Calculated properties

* Co at the Σ3 (112)[1-10] symmetric tilt grain boundary in fcc Cu, substituting for Cu, 1.6 solute atoms per nm²: PBEsol + Landauer transport (remark: the same calculation in r2SCAN missed its lab check on pure metals' clean boundaries; the solute hardly binds there; the solute's site lies off the boundary plane; the functionals differ widely on the added resistance; what a magnetic solute adds depends strongly on the functional; may not be converged) segregation-induced change in GB specific resistance 0.134 fΩ m², RA 0.238 fΩ m², mean electron reflectivity 21.1 %, ballistic Landauer conductance per unit area 0.8891 ×10¹⁵ S/m²
* Mn substituting for Sc at the Σ11 (113)[1-10] symmetric tilt grain boundary of L1₂ Al3Sc, number of solute atoms per unit GB area = 1.81 nm⁻²: r2SCAN + Landauer transport (remark: this method missed its lab check on pure metals' clean boundaries; what a magnetic solute adds depends strongly on the functional; may not be converged) segregation-induced change in GB specific resistance -0.060 fΩ m², RA 1.68 fΩ m², mean electron reflectivity 49.0 %, ballistic Landauer conductance per unit area 0.2921 ×10¹⁵ S/m²
* bcc W Σ3 (112)[1-10] coherent twin boundary with Cl at the boundary, substituted for W, areal solute concentration 1.36 atoms/nm²: PBEsol + SOC + Landauer transport (remark: the same calculation in r2SCAN missed its lab check on pure metals' clean boundaries; may not be converged) segregation-induced change in GB specific resistance 0.23 fΩ m², RA 1.42 fΩ m², mean electron reflectivity 52.6 %, ballistic Landauer conductance per unit area 0.3707 ×10¹⁵ S/m²
* Zn-doped Σ5 (310)[001] symmetric tilt grain boundary in bcc Mo, substituted for Mo, areal solute concentration 3.19 atoms/nm²: PBEsol + Landauer transport (remark: the same calculation in r2SCAN missed its lab check on pure metals' clean boundaries; may not be converged) segregation-induced change in GB specific resistance 0.257 fΩ m², RA 0.895 fΩ m², mean electron reflectivity 53.1 %, ballistic Landauer conductance per unit area 0.5936 ×10¹⁵ S/m²
* Mo-on-Al substitutional defect at a CsCl-type RuAl Σ5 (210)[001] symmetric tilt CSL boundary, number of solute atoms per unit GB area = 2.51 nm⁻²: r2SCAN + Landauer transport (remark: this method missed its lab check on pure metals' clean boundaries; the solute hardly binds there; the solute's site lies off the boundary plane; may not be converged) segregation-induced change in GB specific resistance 0.42 fΩ m², RA 2.23 fΩ m², mean electron reflectivity 74.9 %, ballistic Landauer conductance per unit area 0.3362 ×10¹⁵ S/m²
* Cl at a (20-21)[1-210] STGB in hcp Ru, substituted for Ru, areal solute concentration 4.18 atoms/nm²: PBEsol + Landauer transport (remark: the same calculation in r2SCAN missed its lab check on pure metals' clean boundaries; the solute changed the boundary's structure; may not be converged) segregation-induced change in GB specific resistance 0.232 fΩ m², RA 0.704 fΩ m², mean electron reflectivity 51.3 %, ballistic Landauer conductance per unit area 0.7278 ×10¹⁵ S/m²
* tin incorporated on nickel sites at the Σ9 symmetric tilt GB (plane (221), rotation axis [1-10]) in CsCl-type NiAl, number of solute atoms per unit GB area = 4.06 nm⁻²: PBEsol + Landauer transport (remark: the same calculation in r2SCAN missed its lab check on pure metals' clean boundaries; a lower structure may exist; may not be converged) segregation-induced change in GB specific resistance 0.21 fΩ m², RA 1.27 fΩ m², mean electron reflectivity 57.5 %, ballistic Landauer conductance per unit area 0.4518 ×10¹⁵ S/m²
* F at the Σ3 (112) symmetric tilt boundary with a [1-10] tilt axis in fcc iridium, substituted for Ir, areal solute concentration 1.38 atoms/nm²: LAK + Landauer transport (remark: the same calculation in r2SCAN missed its lab check on pure metals' clean boundaries; may not be converged) segregation-induced change in GB specific resistance 0.071 fΩ m², RA 0.675 fΩ m², mean electron reflectivity 56.9 %, ballistic Landauer conductance per unit area 0.8439 ×10¹⁵ S/m²